* tetragonal Sr-Sc-Sn compound SrScSn(100) slab (No. 129), 4.8 Å film: r²SCAN density of states within about 0.2 eV of the Fermi level 1.665 states/eV per atom
* trigonal V2CS2 (No. 164), nanosheet, 3 layers: LDA density of states within about 0.2 eV of the Fermi level 0.338 states/eV per atom
* TaCo2Ni (I-4m2), (100) surface, 5.4 Å film: vdW-DF-cx density of states within about 0.2 eV of the Fermi level 1.505 states/eV per atom, spin polarisation near the Fermi level -31.57 %, largest spin moment on one atom 1.374 μB
* tetragonal Fe-Rh-Ga compound FeRh5Ga4(101) slab (No. 123), 11.7 Å film: r2SCAN+rVV10 density of states within about 0.2 eV of the Fermi level 0.322 states/eV per atom, spin polarisation near the Fermi level -10.76 %, largest spin moment on one atom 3.463 μB
* trigonal CrMoCN(11-20) slab (No. 164), 4.1 Å film: r²SCAN density of states within about 0.2 eV of the Fermi level 0.720 states/eV per atom
* hexagonal Cr-Ir compound CrIr(11-20) slab (No. 187), 9.3 Å film: r²SCAN (remark: doubtful: the cells may be in different spin or electronic states, so their differences needn't come from the stated change) density of states within about 0.2 eV of the Fermi level 0.868 states/eV per atom
* tetragonal Pd-Au-Al compound PdAuAl4 (No. 123): LDA density of states within about 0.2 eV of the Fermi level 0.350 states/eV per atom
* orthorhombic V-Ni-Ga compound V4NiGa(100) slab (No. 65), 7.8 Å film: HSE06 density of states within about 0.2 eV of the Fermi level 0.653 states/eV per atom